Calculated properties

crystal  symmetry  case  theory  result
YNbₓTa₁₋ₓO₄ (x = 0.65)  C2/c  random mixed crystal  HSE06 hybrid DFT  band gap from the valence band maximum to the conduction band edge near k = (0.01, 0.11, 0.35) 5.33 eV; band gap from the valence band maximum to the conduction band edge near k = (0, 0.85, 0) 5.34 eV; band gap from the valence band maximum to the conduction band edge near k = (0.77, 0, −0.37) 5.50 eV; band gap from the valence band maximum to the conduction band edge near k = (0.21, 1, −0.29) 5.60 eV
Si(S₁₋ₓSeₓ)₂ (x = 0.25)  Ibam  random mixed crystal  HSE06 hybrid DFT  gap from the valence-band maximum to the conduction-band edge at zone-boundary k = (0, 1, 0) 3.44 eV
CuGa(Te₁₋ₓSeₓ)₂ (x = 0.104)  I-42d  random mixed crystal  HSE06 hybrid DFT  gap from the valence-band maximum to the conduction-band edge at zone-boundary k = (0.5, 0.5, 0) 1.56 eV
Cu₂ZnGeS₂Se₂  I-42m  random mixed crystal  HSE06 hybrid DFT  gap from the valence-band maximum to the conduction-band edge at zone-boundary k = (0.5, 0.5, 0) 1.41 eV